DFT results

VPtAl2 (P4/mmm) by HISS -> theoretical bandgap energy 0.00 eV
AgInSe (Cmcm) by DFT-HSE06 -> theoretical bandgap energy 0.00 eV